Task: estimate the r2SCANh result for Ca3N2 (Pn-3m).
Answer: magnetization M 0.00 μB/atom

Q: What does r²SCAN give for LiTi9Co2C9 (P4/mmm) (remark: the magnetic order is undecided)?
A: The magnetization M is 0.00 μB/atom.